Calculated properties

| crystal | symmetry | case | theory | remark | result |
|---|---|---|---|---|---|
| (010)-oriented SnSi$_2$ surface | Imm2 | 12.3 Å film with H-terminated surfaces | BLYP | - | conduction band minimum below the vacuum level 3.63 eV |
| YInCl$_2$ | R3m | - | PBE+D3(BJ) | - | volume 25.7 A^3/atom |
| (110)-oriented L21 TiCo$_2$Mn surface | - | 4.1 Å thick film | PW91 | doubtful | electronic density of states near the Fermi level (within about 0.2 eV) 0.974 states/eV per atom; spin polarization near the Fermi level -7.79 %; largest single-site spin moment (m$_{max}$) 3.148 μB |
| InLiO | P4/mmm | neutral In-on-Li antisite defect (InLi), 24-atom supercell, -1.5% in-plane biaxial strain, (001)-oriented in the ordered crystal's frame, pure-element reservoirs | MACE-MPA-0 (machine-learned potential) | - | formation enthalpy 1.66 eV |
| skippenite (Bi$_2$Se$_2$Te) | R$\bar{3}$m | isolated sheet, 1L | GGA-PBE | - | conduction band minimum below the vacuum level 4.72 eV |
| InAs | Imm2 | neutral In-on-As antisite, under +2.25% of biaxial strain in the (110) plane, 32-atom cell | GGA-PBE | - | average outward breathing displacement of the defect's nearest neighbours 0.114 Å; largest atomic shift in the host crystal 0.128 Å |
| (110)-oriented L10 PtFe surface | P4/mmm | 5.7 Å thick film | AM05 | - | work function φ 4.85 eV |
| (100)-oriented MnP-type nickel monosilicide surface | - | 5.1 Å thick film | GGA-PBE | - | electronic density of states near the Fermi level (within about 0.2 eV) 0.759 states/eV per atom |
| indium antimonide | P3m1 | neutral In-on-Sb antisite defect (InSb), 36-atom simulation cell | B3LYP | doubtful | M$_{tot}$ per cell 0.000 μB |
| (010)-oriented ScTiN$_2$ surface | Pmmn | 8.8 Å thick film | AM05 | doubtful: it includes the strain energy of another functional's geometry | surface energy 1.25 J m-2 |
| ordered GeS$_{0.5}$Se$_{0.5}$ | Pmc2$_1$ | isolated sheet, 2-layer-thick film | DFT-LDA | doubtful | average electron effective mass 0.31 m_0 |
| Ni$_2$CuAg$_3$ | Amm2 | - | EAM (force field) | - | compression modulus 115 GPa |
| rutile (titanium dioxide) | - | (100) surface plane, 9.2 Å thick film | GGA-PBEsol | - | mean nearest-neighbour (NN) spacing 1.845 Å; geometric slab thickness excluding atomic radii 8.800 Å; minimum interatomic distance 1.825 Å |
| (001)-oriented MoAlB MAB phase surface | - | 4.6 Å thick film | DFT-LDA | - | electronic density of states near the Fermi level (within about 0.2 eV) 0.678 states/eV per atom |
| CsTlSnCl6 | F-43m | - | WC | - | volume 28.6 A^3/atom |
| (11$\bar{2}$0)-oriented In$_2$CN surface | R$\bar{3}$m | 10.0 Å thick film | r²SCAN | - | electronic density of states near the Fermi level (within about 0.2 eV) 0.560 states/eV per atom |